NbIr, (101) film, about 9 Å thick, with Ta for the outermost Nb by HISS → work function 4.9 eV